Q: What does LAK on r2SCAN geometries give for tellurium-doped GaAlAs2 (P-4m2) containing 3.4×10²⁰ cm⁻³ of substitutional Te_As (1.56% of that sublattice) (ordered alloy, neutral dopants in a periodic supercell, undoped r2SCAN lattice parameters, without SOC) (remark: not checked against measurements)?
A: The rms electron–defect scattering matrix element of the dopant multiplied by supercell volume Ω, for q = 1.11 Å⁻¹ at 0.00 eV from the conduction band edge is 13 eV Å³.

Task: estimate the LAK on r2SCAN geometries result for the P63mc phase of AlN incorporating 1.3×10²¹ Ga atoms per cm³ in place of 2.78% of its Al atoms (periodically doped with neutral impurities, r2SCAN cell parameters from before doping, excluding SOC) (remark: not checked against measurements).
Answer: rms electron–defect scattering matrix element of the dopant multiplied by supercell volume Ω, for q = 0.63 Å⁻¹ at 0.80 eV from the conduction band edge 25 eV Å³

Task: estimate the HSE06 on r2SCAN geometries result for the P63mc phase of AlN incorporating 1.3×10²¹ Te atoms per cm³ in place of 2.78% of its N atoms (periodic neutral doping, host r2SCAN lattice, single mirror plane at the site, without spin-orbit coupling) (remark: not checked against measurements).
Answer: rms electron–defect scattering matrix element of the dopant multiplied by supercell volume Ω, for q = 0.63 Å⁻¹ at 0.80 eV from the conduction band edge 68 eV Å³

Q: What does TASK on r2SCAN+rVV10 geometries give for 2H-phase WSe2 (P63/mmc) with 1% Te-for-Se substitution (dopant concentration 3.2×10²⁰ cm⁻³) (ordered uncharged dopants in a bulk layered crystal, r2SCAN+rVV10-optimized lattice of the undoped material, spin-orbit effects ignored) (remark: not checked against measurements)?
A: The rms electron–defect scattering matrix element of the dopant multiplied by supercell volume Ω, for q = 0.76 Å⁻¹ at 0.01 eV from the conduction band edge is 5 eV Å³.

Q: What does LAK on r2SCAN geometries give for Si3Ge (P-4m2) with As on 0.521% of the Si sites (1.9×10²⁰ cm⁻³) (ordered alloy, periodic array of neutral dopants, site beside 2 Si and 2 Ge, at the undoped r2SCAN lattice, site symmetry mm2, no spin-orbit coupling) (remark: not checked against measurements; another form is close in energy, and other methods may prefer it)?
A: The rms electron–defect scattering matrix element of the dopant multiplied by supercell volume Ω, for q = 0.40 Å⁻¹ at 0.20 eV from the conduction band edge is 57 eV Å³.